PBEsol predicts that Al2B3N5 in I-4m2, no. 119 (+2% (100) biaxial strain, out-of-plane dimension fixed) has an energy relative to the unstrained cell of 13.71 meV/atom and a mean in-plane stress, positive in tension of 14.28 GPa.
MACE-MPA-0 (machine-learned potential) predicts that B5Bi2As2Sb in R3m, no. 160 (under biaxial strain of +1% in the (0001) plane) has an energy relative to the unstrained cell of 2.032 meV/atom and a mean in-plane stress, positive in tension of 1.850 GPa.
PBEsol predicts that ordered ZnS0.6Se0.2Te0.2 in R3m, no. 160 (+3% (10-10) biaxial strain, out-of-plane dimension fixed) has an energy relative to the unstrained cell of 17.99 meV/atom and a mean in-plane stress, positive in tension of 4.167 GPa.
rigid-ion Morse (force field) predicts that tetragonal barium titanate in P4mm, no. 99 (under biaxial strain of -0.8% in the (110) plane) (remark: doubtful) has an energy relative to the unstrained cell of 1.814 meV/atom and a mean in-plane stress, positive in tension of -2.861 GPa.
r2SCAN+D3(BJ)-ATM predicts that CeSnO4 in P4/mmm, no. 123 (-4.5% (001) biaxial strain, out-of-plane dimension fixed) has an energy relative to the unstrained cell of 87.86 meV/atom and a mean in-plane stress, positive in tension of -28.46 GPa.
PBEsol predicts that corundum-type gallium oxide (under biaxial strain of +2% in the (10-10) plane) has an energy relative to the unstrained cell of 8.226 meV/atom and a mean in-plane stress, positive in tension of 6.925 GPa.
PBEsol gives NaHS (sodium hydrosulfide) in I4/m, no. 87 (under biaxial strain of +2.4% in the (001) plane) an energy relative to the unstrained cell of 2.901 meV/atom and a mean in-plane stress, positive in tension of 1.079 GPa.
HSE12s+SOC gives ordered In0.6Al0.4As0.6Sb0.4 in R3m, no. 160 (under biaxial strain of -1.5% in the (10-10) plane) an energy relative to the unstrained cell of 4.785 meV/atom and a mean in-plane stress, positive in tension of -1.810 GPa.
PBEsol predicts that β-cristobalite SiO2 in I-42d (+4.5% biaxial strain in the (100) plane) has an energy relative to the unstrained cell of 17.77 meV/atom and a mean in-plane stress, positive in tension of 4.117 GPa.
PET-OMat-S+D3(BJ) (machine-learned potential) gives NbTe2Br2 in P-1, no. 2 (under biaxial strain of +3% in the (001) plane) an energy relative to the unstrained cell of 13.41 meV/atom and a mean in-plane stress, positive in tension of 2.421 GPa.
PET-OMat-S (machine-learned potential) predicts that Ga2SSe2 in Imm2, no. 44 (+2% (001) biaxial strain, out-of-plane dimension fixed) has an energy relative to the unstrained cell of 4.717 meV/atom and a mean in-plane stress, positive in tension of 1.418 GPa.
PET-OMat-S (machine-learned potential) predicts that Li2HgSnSeTe3 in Cm, no. 8 ([010] axis strained uniaxially by +1.6%) has an energy relative to the unstrained cell of 0.914 meV/atom and a uniaxial stress, positive in tension of 0.560 GPa.
SevenNet-l3i5 (machine-learned potential) gives LiYS2 in I41/amd (+1.6% biaxial strain in the (001) plane, other dimensions held) an energy relative to the unstrained cell of 5.782 meV/atom and a mean in-plane stress, positive in tension of 2.656 GPa.
MACE-MPA-0 (machine-learned potential) predicts that C40 CrSi2 in P6222 (+4.5% uniaxial strain along [11-20]) has an energy relative to the unstrained cell of 21.95 meV/atom and a uniaxial stress, positive in tension of 12.77 GPa.
PBEsol gives In2Si2S3O3 in P1, no. 1 ([001] axis strained uniaxially by -2%) an energy relative to the unstrained cell of 1.837 meV/atom and a uniaxial stress, positive in tension of -1.709 GPa.
optB86b-vdW gives BeH2 (beryllium hydride) in I-42d, no. 122 (-3.6% uniaxial deformation along [100], cell otherwise fixed) an energy relative to the unstrained cell of 2.415 meV/atom and a uniaxial stress, positive in tension of -2.374 GPa.